Simulation summary

compound; case; method; remark; free-surface segregation energy from an interstitial site in bulk RuAl (negative if bound), solute on the TiN fracture surface [eV]
RuAl(110) / TiN(111) (Ti-terminated) coincidence interface containing interstitial N; interfacial solute density of one atom per 1.64 nm², 13:21 surface cells in coincidence at 11.3°, TiN side strained by 1.7% and -1.2%; r²SCAN; "not checked against measurements; an idealized interface, with no sites tried inside the TiN; the conductor would break within itself first"; -3.07